Calculated properties

[PBEsol ΔSCF on r2SCAN+rVV10 geometries] clean m-ZrO2(-111), surface Zr atom (bonded to 6 O, and to Cl of the adsorbate; 1.3 Å below the adsorbate-free surface's top heavy atom; one of 4 alike) beside reacted SiHCl3 (split into Cl2HSi (on O and Zr) and Cl (on Zr)), adsorbed at an areal density of 0.75/nm² (remark: its lab check passed, but had no case like this; other products may be lower; less sure for a transition metal in a compound): XPS chemical shift of Zr 3d5/2 from the substrate component = 0.07 eV